Calculated properties

Within r2SCAN, GdCu₃Al₂ [Cmmm] is found to have a shear modulus of elasticity of 66 GPa and a Young's modulus E of 165 GPa.
CsUO₃Cl [P2₁/m] was studied in r2SCAN, where its shear modulus of elasticity equals 14 GPa and its Young's modulus E equals 36 GPa.
Cs₄RaNp₃O₁₂ [Amm2] was studied in r2SCAN+rVV10, where its shear modulus of elasticity equals 28 GPa and its Young's modulus E equals 73 GPa.
Co₅Al₃O₁₂ [Pc] was studied in r2SCAN+U, where its shear modulus of elasticity equals 168 GPa and its Young's modulus E equals 417 GPa.
Within r2SCAN, GdMgPd₂ [Fm3̄m] is found to have a shear modulus of elasticity of 19 GPa and a Young's modulus E of 55 GPa.
Rb₃Ag₃Bi₂ [R3̄m] was studied in r2SCAN+rVV10, where its shear modulus of elasticity equals 9.5 GPa and its Young's modulus E equals 24.7 GPa.
AuInP2 [C2221] was studied in r2SCAN+rVV10, where its shear modulus of elasticity equals 17 GPa and its Young's modulus E equals 47 GPa.
FeOsTe₄ [P2/m] was studied in r2SCAN, where its shear modulus of elasticity equals 80.8 GPa and its Young's modulus E equals 195 GPa.
Within r2SCAN+U, delafossite CuCoO₂ is found to have a shear modulus of elasticity of 79 GPa and a Young's modulus E of 210 GPa.
Within r2SCAN, gahnite (ZnAl₂O₄) is found to have a shear modulus of elasticity of 110 GPa and a Young's modulus E of 281 GPa. In the lab, ZnAl2O4 (Fd-3m) shows a shear modulus of 95.1 GPa (gahnite, Voigt-Reuss-Hill average, Brillouin scattering) and a Young's modulus of 230 GPa (ceramic).
Within PBE, Tm₂Sc₃S₅ [R3̄m] is found to have a shear modulus of elasticity of 48 GPa and a Young's modulus E of 125 GPa.
Within r2SCAN+rVV10, Cs₂MgFe(CN)₆ [Fm3̄m] is found to have a shear modulus of elasticity of 18 GPa and a Young's modulus E of 49 GPa.
YNi₂Ga [P6₃/mmc] was studied in r2SCAN, where its shear modulus of elasticity equals 45 GPa and its Young's modulus E equals 117 GPa.
CoBe₅ [F4̄3m] was studied in PBE, where its shear modulus of elasticity equals 134 GPa and its Young's modulus E equals 310 GPa.
LiTlTe [Pnma] was studied in r2SCAN+rVV10, where its shear modulus of elasticity equals 14.4 GPa and its Young's modulus E equals 36.6 GPa.
BeCr₂O₄ [Fd3̄m] was studied in PBE, where its shear modulus of elasticity equals 103.8 GPa and its Young's modulus E equals 264 GPa.
Cs₂AgBiF₆ [Fm3̄m] was studied in r2SCAN, where its shear modulus of elasticity equals 12 GPa and its Young's modulus E equals 34 GPa.
Na2BaPb [Fm-3m] was studied in r2SCAN+rVV10, where its shear modulus of elasticity equals 15 GPa and its Young's modulus E equals 36 GPa.
Within r2SCAN, ZrCoSi [Pnma] (no spin) is found to have a shear modulus of elasticity of 110 GPa and a Young's modulus E of 273 GPa.
EuHBr [P4/nmm] was studied in r2SCAN, where its shear modulus of elasticity equals 23.7 GPa and its Young's modulus E equals 59 GPa.
Within PBE, SmNi₂Zn [R3̄m] is found to have a shear modulus of elasticity of 45 GPa and a Young's modulus E of 119 GPa.
Zr₂SnGeTe₂ [I4/mmm] was studied in r2SCAN, where its shear modulus of elasticity equals 58 GPa and its Young's modulus E equals 143 GPa.
LiCuI₂ [P3m1] was studied in r2SCAN+rVV10, where its shear modulus of elasticity equals 9 GPa and its Young's modulus E equals 24 GPa.
Ba₂Ag₂ZnO₂Se₂ [Cmce] was studied in r2SCAN+rVV10, where its shear modulus of elasticity equals 34 GPa and its Young's modulus E equals 85 GPa.
CsBiS₂ [C2/c] was studied in r2SCAN+rVV10, where its shear modulus of elasticity equals 6 GPa and its Young's modulus E equals 16 GPa.
Within r2SCAN, half-Heusler MnIrSn is found to have a shear modulus of elasticity of 46 GPa and a Young's modulus E of 124 GPa.
ferruccite (NaBF4) [Cmcm] was studied in r2SCAN, where its shear modulus of elasticity equals 14.3 GPa.
ZrBH [Cmcm] was studied in PBE, where its shear modulus of elasticity equals 120 GPa and its Young's modulus E equals 292 GPa.
Within r2SCAN+rVV10, Rb₂HgSe [Fm3̄m] is found to have a shear modulus of elasticity of 11 GPa and a Young's modulus E of 28 GPa.
defect chalcopyrite ZnGa₂S₄ was studied in r2SCAN, where its shear modulus of elasticity equals 32 GPa and its Young's modulus E equals 79 GPa.
Within r2SCAN+rVV10, Cs2ZnRu(CN)6 [Fm-3m] is found to have a shear modulus of elasticity of 10 GPa and a Young's modulus E of 29 GPa.
Within r2SCAN+rVV10, K₂SiO₃ [Cmcm] is found to have a shear modulus of elasticity of 24.6 GPa and a Young's modulus E of 64.1 GPa.